{"formula": "Pd3Ni3GeSi2", "sg": "P-6", "case": "-3% biaxial strain in the (0001) plane", "xc": "DFT (PBEsol)", "density of states within about 0.2 eV of the Fermi energy [states/eV per atom]": 0.274, "average in-plane normal stress (+ tensile, − compressive) [GPa]": -5.269}
{"formula": "LaZn", "sg": "No. 221", "case": "constrained to the YZn lattice", "xc": "r2SCAN meta-GGA", "density of states within about 0.2 eV of the Fermi energy [states/eV per atom]": 0.865, "mean magnitude of the group velocity on the Fermi surface [10⁵ m/s]": 5.087}
{"formula": "Sb2Sn2Sr", "sg": "No. 164", "xc": "RPBE", "density of states within about 0.2 eV of the Fermi energy [states/eV per atom]": 0.529}
{"formula": "gamma-TiAl", "sg": "P4/mmm", "case": "+2.4% biaxial strain in the (100) plane, other dimensions held", "xc": "DFT (PBEsol)", "density of states within about 0.2 eV of the Fermi energy [states/eV per atom]": 0.932, "mean magnitude of the group velocity on the Fermi surface [10⁵ m/s]": 3.642, "E_strain [meV per atom]": 14.95, "average in-plane normal stress (+ tensile, − compressive) [GPa]": 6.176}
{"formula": "AlCo", "sg": "No. 221", "case": "constrained to the IrAl lattice", "xc": "DFT (PBE)", "density of states within about 0.2 eV of the Fermi energy [states/eV per atom]": 0.583, "mean magnitude of the group velocity on the Fermi surface [10⁵ m/s]": 2.713, "maximum local spin moment [Bohr magnetons]": 0.093}
{"formula": "ordered Hf0.5Ti0.5Se2", "sg": "No. 65", "case": "under 6 GPa pressure", "xc": "rSCAN", "density of states within about 0.2 eV of the Fermi energy [states/eV per atom]": 0.115}
{"formula": "Al2CaGa2", "sg": "No. 12", "case": "constrained to the SrGa2Al2 lattice", "xc": "DFT (PBEsol)", "remark": "doubtful", "density of states within about 0.2 eV of the Fermi energy [states/eV per atom]": 0.255}
{"formula": "HfWO4", "sg": "I-4m2", "xc": "r²SCAN+rVV10", "density of states within about 0.2 eV of the Fermi energy [states/eV per atom]": 0.398}
{"formula": "MnCoNi6", "sg": "P4/mmm", "xc": "DFT (PBE)", "density of states within about 0.2 eV of the Fermi energy [states/eV per atom]": 1.224, "spin polarization around the Fermi energy [%]": -68.01, "maximum local spin moment [Bohr magnetons]": 3.252}
{"formula": "Ta4WN5", "sg": "P-6m2", "case": "-2% uniaxial strain along [0001]", "xc": "r2SCAN meta-GGA", "density of states within about 0.2 eV of the Fermi energy [states/eV per atom]": 0.192, "E_strain [meV per atom]": 9.755, "uniaxial stress (tension positive) [GPa]": -15.03}
{"formula": "alpha-Al", "xc": "RPBE", "density of states within about 0.2 eV of the Fermi energy [states/eV per atom]": 0.382, "mean magnitude of the group velocity on the Fermi surface [10⁵ m/s]": 14.92, "Voigt–Reuss–Hill shear modulus [GPa]": 36.22, "E_Hill [GPa]": 94.44, "elastic modulus C11 [GPa]": 124.5, "elastic modulus C12 [GPa]": 57.97, "lab value": "shear modulus 26.1 GPa (293 K), Young's modulus 70 GPa (fcc), C11 108.2 GPa (fcc), C12 60.41 GPa (single crystal, 298 K)"}
{"formula": "PtSnTe4", "sg": "No. 10", "xc": "LDA (VWN)", "density of states within about 0.2 eV of the Fermi energy [states/eV per atom]": 0.424}